Computed values

Crystal & Case & Functional & Remark & Result \\
\hline
H-terminated Si(111) with one H per top-layer Si atom & etch step (*Si)GeBr3 + H(g) → *Si• + GeHBr3(g) (H• breaking the last Ge-Si back bond, from the Ge side), surface area of 1.15 nm² per cell & r2SCAN+rVV10 & the saddle covers only a later part of the step & Ge-H separation at the saddle point (bond formed in the reaction) 1.53 Å; interatomic Ge-Si distance in the activated complex (bond cleaved by the reaction) 2.87 Å; ν$_{imag}$ of the transition state (lower bound) 238 cm-1 \\
Ge(111), with one H on each top Ge atom & etch step (*Ge)3GeH + H2(g) → (*Ge)2GeH2 + *GeH (H2 breaking the Ge-Ge back bond), 1.25 nm² cell & r2SCAN+rVV10 & - & Ge-H distance at the transition state (a bond that the reaction forms, shorter of two) 1.85 Å; Ge-H distance at the transition state (a bond that the reaction forms, longer of two) 2.01 Å; TS bond distance of the H–H bond cleaved in the reaction 0.88 Å; TS bond distance of the Ge–Ge bond cleaved in the reaction 3.21 Å; transition-state imaginary frequency ν‡ (lower limit) 983 cm-1 \\